DFT results

Within PET-OMat-S (machine-learned potential), the (10-10) facet of GaCo3Mg2 (space group P63/mmc) (film thickness 4.2 Å) is found to have a surface energy of 1.47 J/m2.
The (11-20) facet of HfTe (space group P-6m2) (film thickness 7.4 Å) was studied in DFT (LDA) (remark: doubtful: it includes the strain energy of another functional's geometry), where its surface energy equals 1.26 J/m2.
The (10-10) surface of BaCrS3 (space group P63/mmc) (5.7 Å film) was studied in DFT-HSE06 (remark: doubtful: it includes the strain energy of another functional's geometry), where its surface energy equals 0.22 J/m2.
The (010) facet of Pb2CaTe3 (space group Immm) (film thickness 12.8 Å) was studied in DFT-HSE06, where its surface energy equals 0.19 J/m2.
The (001) surface of Eu5Pd2 (space group C2/c) (7.6 Å film) was studied in DFT-r2SCAN (remark: doubtful: it includes the strain energy of another functional's geometry), where its surface energy equals 0.77 J/m2.
The (110) facet of InAgY4 (space group P4/mmm) (film thickness 7.5 Å) was studied in DFT-HSE06 (remark: doubtful: it includes the strain energy of another functional's geometry), where its surface energy equals 0.90 J/m2.
Within DFT-r2SCAN, the (001) facet of SnIn2 (space group C2/m) (film thickness 19.5 Å) is found to have a surface energy of 0.31 J/m2.
Within DFT-PBEsol, the (001) facet of SnNaF2Br (space group P21/m) (film thickness 7.7 Å) is found to have a surface energy of 0.21 J/m2.
The (11-20) surface of Y3Sb2Se (space group P-3m1) (6.4 Å film) was studied in DFT-r2SCAN, where its surface energy equals 1.10 J/m2.
Within DFT-HSE06, the (101) facet of Lu2Ba3O6 (space group I4/mmm) (film thickness 8.4 Å) is found to have a surface energy of 0.66 J/m2.
Within HSE12s, the (100) facet of CuNiRhTa (space group I-4m2) (film thickness 5.7 Å) (remark: doubtful: it includes the strain energy of another functional's geometry) is found to have a surface energy of 2.63 J/m2.
Within PET-OMAD-S (machine-learned potential), the (001) facet of WV (space group Imma) (film thickness 13.0 Å) is found to have a surface energy of 3.14 J/m2.